First-principles data

compound  symmetry  theory  result  observed
3R-calcium digermanide  -  phonons alone in r2SCAN, at 300 K  mean free path of electrons at 300 K in r2SCAN, with any correction for spin-orbit coupling 15.8 nm; phonon-limited resistivity at 300 K in r2SCAN, with any correction for spin-orbit coupling 51.93 μΩ cm  -
Ba4Ga3Si  Pmm2  phonons alone in r2SCAN, at 300 K  mean free path of electrons at 300 K in r2SCAN, with any correction for spin-orbit coupling 1.3 nm; phonon-limited resistivity at 300 K in r2SCAN, with any correction for spin-orbit coupling 266.67 μΩ cm  -
La2GeAs  Cmcm  phonons alone in r2SCAN, at 300 K  mean free path of electrons at 300 K in r2SCAN, with any correction for spin-orbit coupling 4.9 nm; phonon-limited resistivity at 300 K in r2SCAN, with any correction for spin-orbit coupling 88.75 μΩ cm  -
LiCu  Fd-3m  phonons alone in r2SCAN, at 300 K  mean free path of electrons at 300 K in r2SCAN, with any correction for spin-orbit coupling 9.2 nm; phonon-limited resistivity at 300 K in r2SCAN, with any correction for spin-orbit coupling 11.20 μΩ cm  -
Sr3Cd11  Immm  phonons alone in r2SCAN, at 300 K  mean free path of electrons at 300 K in r2SCAN, with any correction for spin-orbit coupling 6.3 nm; phonon-limited resistivity at 300 K in r2SCAN, with any correction for spin-orbit coupling 33.44 μΩ cm  -
TaNbSe  P4/nmm  the Boltzmann equation for a metal (on r2SCAN's electron-phonon coupling, with PBEsol's spin-orbit correction)  mean free path of electrons at 300 K in r2SCAN, with any correction for spin-orbit coupling 3.3 nm; phonon-limited resistivity at 300 K in r2SCAN, with any correction for spin-orbit coupling 104.31 μΩ cm; resistivity at 300 K of a square wire 8 nm wide in r2SCAN, with any correction for spin-orbit coupling 111.8 μΩ cm; Drude lifetime of the electrons at 300 K in r2SCAN, with any correction for spin-orbit coupling 5.6 fs; ratio of the highest to the lowest resistivity by direction in r2SCAN, with any correction for spin-orbit coupling 3.51; phonon-limited resistivity at 300 K along the best direction in r2SCAN, with any correction for spin-orbit coupling 79.44 μΩ cm  -
Ti3SiN2  P63/mmc  phonons alone in r2SCAN, at 300 K  mean free path of electrons at 300 K in r2SCAN, with any correction for spin-orbit coupling 3.5 nm; phonon-limited resistivity at 300 K 52.74 μΩ cm  -
LiPdBi2  P-3m1  the Boltzmann equation for a metal (on r2SCAN's electron-phonon coupling, with PBEsol's spin-orbit correction)  mean free path of electrons at 300 K in r2SCAN, with any correction for spin-orbit coupling 8.2 nm; phonon-limited resistivity at 300 K in r2SCAN, with any correction for spin-orbit coupling 23.51 μΩ cm; resistivity at 300 K of a square wire 8 nm wide in r2SCAN, with any correction for spin-orbit coupling 33.9 μΩ cm; Drude lifetime of the electrons at 300 K 9.6 fs; ratio of the highest to the lowest resistivity by direction in r2SCAN, with any correction for spin-orbit coupling 2.42; phonon-limited resistivity at 300 K along the best direction in r2SCAN, with any correction for spin-orbit coupling 18.92 μΩ cm  -
TiV5C6  C2/m  phonons alone in r2SCAN, at 300 K  mean free path of electrons at 300 K in r2SCAN, with any correction for spin-orbit coupling 2.1 nm; phonon-limited resistivity at 300 K in r2SCAN, with any correction for spin-orbit coupling 45.08 μΩ cm  -
Ta4C3  R3m  the Boltzmann equation for a metal (on r2SCAN's electron-phonon coupling, with PBEsol's spin-orbit correction)  mean free path of electrons at 300 K in r2SCAN, with any correction for spin-orbit coupling 8.1 nm; phonon-limited resistivity at 300 K 64.16 μΩ cm; resistivity at 300 K of a square wire 8 nm wide in r2SCAN, with any correction for spin-orbit coupling 104.4 μΩ cm; Drude lifetime of the electrons at 300 K in r2SCAN, with any correction for spin-orbit coupling 22.6 fs; ratio of the highest to the lowest resistivity by direction in r2SCAN, with any correction for spin-orbit coupling 1.43; phonon-limited resistivity at 300 K along the best direction in r2SCAN, with any correction for spin-orbit coupling 57.68 μΩ cm  TaC0.75 (alloy, γ, Fm-3m): resistivity 110.8 μΩ cm
Zr4CN3  R-3m  phonons alone in r2SCAN, at 300 K  mean free path of electrons at 300 K in r2SCAN, with any correction for spin-orbit coupling 5.9 nm; phonon-limited resistivity at 300 K 16.95 μΩ cm  -
KHf4S8  R-3m  the Boltzmann equation for a metal (on r2SCAN's electron-phonon coupling, with PBEsol's spin-orbit correction)  mean free path of electrons at 300 K in r2SCAN, with any correction for spin-orbit coupling 4.4 nm; phonon-limited resistivity at 300 K in r2SCAN, with any correction for spin-orbit coupling 96.25 μΩ cm; resistivity at 300 K of a square wire 8 nm wide in r2SCAN, with any correction for spin-orbit coupling 85.2 μΩ cm; Drude lifetime of the electrons at 300 K in r2SCAN, with any correction for spin-orbit coupling 11.1 fs; ratio of the highest to the lowest resistivity by direction in r2SCAN, with any correction for spin-orbit coupling 67.71; phonon-limited resistivity at 300 K along the best direction in r2SCAN, with any correction for spin-orbit coupling 64.64 μΩ cm  -
Sc2ZnGe2  P4/mbm  phonons alone in r2SCAN, at 300 K  mean free path of electrons at 300 K in r2SCAN, with any correction for spin-orbit coupling 7.5 nm; phonon-limited resistivity at 300 K in r2SCAN, with any correction for spin-orbit coupling 38.37 μΩ cm  -
Zr2SbO2  I4/mmm  the Boltzmann equation for a metal (on r2SCAN's electron-phonon coupling, with PBEsol's spin-orbit correction)  mean free path of electrons at 300 K in r2SCAN, with any correction for spin-orbit coupling 6.4 nm; phonon-limited resistivity at 300 K in r2SCAN, with any correction for spin-orbit coupling 43.68 μΩ cm; resistivity at 300 K of a square wire 8 nm wide in r2SCAN, with any correction for spin-orbit coupling 50.1 μΩ cm; Drude lifetime of the electrons at 300 K in r2SCAN, with any correction for spin-orbit coupling 13.4 fs; ratio of the highest to the lowest resistivity by direction 3.68; phonon-limited resistivity at 300 K along the best direction 33.08 μΩ cm  -
NdCoRuSi2  I-4m2  phonons alone in r2SCAN, at 300 K  mean free path of electrons at 300 K in r2SCAN, with any correction for spin-orbit coupling 10.1 nm; phonon-limited resistivity at 300 K in r2SCAN, with any correction for spin-orbit coupling 14.64 μΩ cm  -
NbVGeC  P-3m1  phonons alone in r2SCAN, at 300 K  mean free path of electrons at 300 K in r2SCAN, with any correction for spin-orbit coupling 5.0 nm; phonon-limited resistivity at 300 K 30.61 μΩ cm  -